H_i in a-InGaZnO4 (quench rate 270 K/ps), 168-atom model no. 5 / r2SCAN + transition-state theory (remark: a learned potential made the glass; the activation energy is too high, to judge by measurements) / log10(D [cm²/s]) (q = +1, T = 100 °C) -15.1 / log10(D [cm²/s]) (q = +1, T = 200 °C) -12.3 / log10(D [cm²/s]) (q = +1, T = 300 °C) -10.5 / log10(D [cm²/s]) (q = +1, T = 400 °C) -9.3